Calculated properties

InNi₄Ca₂As₃ (P-4m2) / DFT-r2SCAN / hyperbolic bandwidth: 0.00 eV / average imaginary part of the interband relative permittivity (800–2500 nm): 25
Ga₂Au₅YCa (P4/mmm) / DFT-r2SCAN / imaginary part of the interband dielectric function at 3 eV: 9.3 / imaginary part of the interband dielectric function at 5 eV: 5.3
Sn₂PdMgSr (P4/nmm) / DFT-r2SCAN / ⟨q_Bader⟩(Sr): 1.41 e / ⟨q_Bader⟩(Mg): 1.42 e / ⟨q_Bader⟩(Pd): -0.97 e / ⟨q_Bader⟩(Sn): -0.93 e
MnMoSrP₂ (I-4m2) / DFT-r2SCAN / CIE 1976 lightness: 71 / a* (CIELAB colour): 1 / CIE b*: 3 / CIELAB chroma C*: 3
AlAuY₂ (Amm2) / DFT-r2SCAN / imaginary part of the interband dielectric function at 0.5 eV: 51 / imaginary part of the interband dielectric function at 0.75 eV: 40 / imaginary part of the interband dielectric function at 1 eV: 36 / imaginary part of the interband dielectric function at 1.25 eV: 32 / imaginary part of the interband dielectric function at 1.5 eV: 22 / imaginary part of the interband dielectric function at 2 eV: 13
USI3 (Imma) / r2SCAN+rVV10 / mean energy of the filled iodine 5p states measured from the valence band edge: -1.55 eV
Nb₂CuCS₂ (P3m1) / DFT-r2SCAN / modulus of rigidity (G): 76.8 GPa / elastic modulus: 199 GPa / Poisson's ratio (μ): 0.30 / ρ_calc: 6.13 g/cm3 / bulk modulus: 163 GPa / A^U: 0.12
URb₄S₅ (I4/m) / r2SCAN+rVV10 / atomic volume: 38.3 A^3/atom